Simulation summary

cubic holmium monosulfide (HoS) (#225) by r2SCAN+rVV10 (remark: 4f moments left out) → total magnetic moment per atom 0.00 μB/atom
hexagonal MnSc<sub>2</sub>GaO<sub>6</sub> (#187) by r2SCAN → total magnetic moment per atom 0.00 μB/atom